DFT results

With r2SCAN+rVV10, we obtain for Sn2STe3 (space group P-3m1) a lowest optical phonon at the zone centre (negative if imaginary) of -81.63 cm⁻¹.

With r2SCAN meta-GGA, we obtain for MgS2 (space group Pa-3) ((001) in-plane biaxial strain of +2%) (remark: without LO-TO splitting) a top optical phonon of 493 cm-1.

With DFT (PBEsol), we obtain for SnHf3 (space group Pm-3m) (same cell size and shape as Ti3Sn) a computed band gap of 0.0 eV.

With PBE0-1/3, we obtain for Ba2Zn2AsSbF2 (space group P4mm) (-0.5% uniaxial strain along [100]) a computed smallest direct gap of 1.692 eV.